Simulation summary

- bare Cu(111), surface Cu atom (bonded to 9 Cu, and to F of the adsorbate; level with the adsorbate-free surface's top heavy atom; one of 5 alike) beside reacted GeF4 (split into F3Ge (on Cu) and F (on Cu)), coverage 1.14 per nm²: r2SCAN on r2SCAN+rVV10 geometries (remark: other products may be lower) ground-state Bader charge of Cu 0.19 e, Bader charge of Cu with the core hole (hole charge included) 0.68 e, difference between the highest and lowest initial-state Cu 2p3/2 shifts of like atoms 0.16 eV